Computed values

melt-quenched amorphous Hf-Ti-Si-O (cation ratio Hf:Ti:Si = 59:31:10); r²SCAN+rVV10 (remark: a learned potential made the glass); density ρ: 7.07 g/cm3
melt-quenched amorphous hafnium tantalum niobium oxide (Ta/(Hf+Ta+Nb) = 0.19, Nb/(Hf+Ta+Nb) = 0.09); r²SCAN+rVV10 (remark: a learned potential made the glass); density ρ: 8.710 g/cm3; elastic modulus (E): 136.835 GPa; mean cationic coordination number ⟨CN⟩: 6.361; average bond length: 2.073 Å; per-atom formation energy: -3.496 eV per atom
melt-quenched amorphous tin gallium zinc oxide (Ga/(Sn+Ga+Zn) = 0.24, Zn/(Sn+Ga+Zn) = 0.24); r²SCAN+rVV10 (remark: a learned potential made the glass); density ρ: 6.16 g/cm3
melt-quenched amorphous hafnium niobium yttrium oxide (Nb/(Hf+Nb+Y) = 0.31, Y/(Hf+Nb+Y) = 0.18); r²SCAN+rVV10 (remark: a learned potential made the glass); density ρ: 7.141 g/cm3; elastic modulus (E): 125.452 GPa; mean cationic coordination number ⟨CN⟩: 6.372; average bond length: 2.118 Å; per-atom formation energy: -3.469 eV per atom